First-principles data

| Formula | Symmetry | System | Functional | Mean atomic volume [Å^3/atom] |
|---|---|---|---|---|
| Fe5Pt3Ni2 | P4/mmm | -3% biaxial strain in the (100) plane | EAM (force field) | 11.9 |